DFT (r2SCAN) run on Pd3Cu2Ag (P4/mmm) finished: plasma energy = 6.1 eV, root mean square Fermi speed = 0.67 ×10⁶ m/s, states of both spins at Fermi level = 0.46 per eV per atom, electron phonon coupling lambda = 0.17, transport electron phonon coupling = 0.14, phonon energy below which half of the transport coupling lies = 13 meV
DFT (r2SCAN) run on gamma-Nb4N3 finished: plasma energy = 5.5 eV, root mean square Fermi speed = 0.62 ×10⁶ m/s, coupling weighted logarithmic mean phonon energy = 21 meV, coupling weighted root mean square phonon energy = 30 meV, lambda times mean square phonon energy = 780 meV², phonon energy below which half of lambda lies = 18 meV
DFT (r2SCAN) run on η-AuSn4 (Ccce) finished: plasma energy (a) = 5.7 eV, plasma energy (b) = 5.4 eV, plasma energy (c) = 5.4 eV
DFT (r2SCAN) run on D022 TaPd3 (I4/mmm) finished: plasma energy = 4.6 eV, root mean square Fermi speed = 0.61 ×10⁶ m/s, states of both spins at Fermi level = 0.33 per eV per atom, electron phonon coupling lambda = 0.18, transport electron phonon coupling = 0.18, phonon energy below which half of the transport coupling lies = 15 meV
DFT (r2SCAN) run on ThAu2 (P6/mmm) finished: plasma energy = 4.6 eV, root mean square Fermi speed = 0.60 ×10⁶ m/s, states of both spins at Fermi level = 0.51 per eV per atom, electron phonon coupling lambda = 0.39, transport electron phonon coupling = 0.39, phonon energy below which half of the transport coupling lies = 8.9 meV
DFT (r2SCAN) run on Hf2Ag (I4/mmm) finished: plasma energy = 3.7 eV, root mean square Fermi speed = 0.53 ×10⁶ m/s, coupling weighted logarithmic mean phonon energy = 10 meV, coupling weighted root mean square phonon energy = 12 meV, lambda times mean square phonon energy = 31 meV², phonon energy below which half of lambda lies = 11 meV
DFT (r2SCAN) run on TaGa3 (I4/mmm) finished: plasma energy = 2.5 eV, root mean square Fermi speed = 0.47 ×10⁶ m/s, states of both spins at Fermi level = 0.16 per eV per atom, electron phonon coupling lambda = 0.16, transport electron phonon coupling = 0.17, phonon energy below which half of the transport coupling lies = 16 meV
PBEsol with spin–orbit coupling run on TaW (Fd-3m) finished: plasma energy = 7.8 eV, root mean square Fermi speed = 0.70 ×10⁶ m/s, states of both spins at Fermi level = 0.80 per eV per atom, electron phonon coupling lambda = 0.36, transport electron phonon coupling = 0.37, phonon energy below which half of the transport coupling lies = 19 meV
DFT (r2SCAN) run on WN (Cm) finished: plasma energy = 2.3 eV, root mean square Fermi speed = 0.47 ×10⁶ m/s, coupling weighted logarithmic mean phonon energy = 28 meV, coupling weighted root mean square phonon energy = 47 meV, lambda times mean square phonon energy = 320 meV², phonon energy below which half of lambda lies = 23 meV
DFT (r2SCAN) run on Ti6O (P-31c) finished: plasma energy = 2.2 eV, root mean square Fermi speed = 0.22 ×10⁶ m/s, coupling weighted logarithmic mean phonon energy = 16 meV, coupling weighted root mean square phonon energy = 22 meV, lambda times mean square phonon energy = 240 meV², phonon energy below which half of lambda lies = 18 meV
DFT (r2SCAN) run on Sc2Ni3Si (P63/mmc) finished: plasma energy = 3.1 eV, root mean square Fermi speed = 0.35 ×10⁶ m/s, coupling weighted logarithmic mean phonon energy = 22 meV, coupling weighted root mean square phonon energy = 25 meV, lambda times mean square phonon energy = 130 meV², phonon energy below which half of lambda lies = 22 meV
DFT (r2SCAN) run on YCu2Ge2 (I4/mmm) finished: plasma energy = 4.8 eV, root mean square Fermi speed = 0.79 ×10⁶ m/s, coupling weighted logarithmic mean phonon energy = 15 meV, coupling weighted root mean square phonon energy = 18 meV, lambda times mean square phonon energy = 84 meV², phonon energy below which half of lambda lies = 15 meV
DFT (r2SCAN) run on TbIr3B2 (P6/mmm) finished: plasma energy = 4.4 eV, root mean square Fermi speed = 0.58 ×10⁶ m/s, states of both spins at Fermi level = 0.30 per eV per atom, electron phonon coupling lambda = 0.95, transport electron phonon coupling = 1.04, phonon energy below which half of the transport coupling lies = 7.4 meV
PBEsol with spin–orbit coupling run on La6Sn3O2 (I4/mmm) finished: plasma energy = 2.1 eV, root mean square Fermi speed = 0.31 ×10⁶ m/s, states of both spins at Fermi level = 0.49 per eV per atom, electron phonon coupling lambda = 0.30, transport electron phonon coupling = 0.29, phonon energy below which half of the transport coupling lies = 12 meV
PBEsol with spin–orbit coupling run on LaIr2GeSi (I4mm) finished: plasma energy (a) = 3.1 eV, plasma energy (c) = 5.0 eV
DFT (r2SCAN) run on Ti5Si3C (P63/mcm) finished: plasma energy = 3.2 eV, root mean square Fermi speed = 0.31 ×10⁶ m/s, coupling weighted logarithmic mean phonon energy = 19 meV, coupling weighted root mean square phonon energy = 27 meV, lambda times mean square phonon energy = 450 meV², phonon energy below which half of lambda lies = 17 meV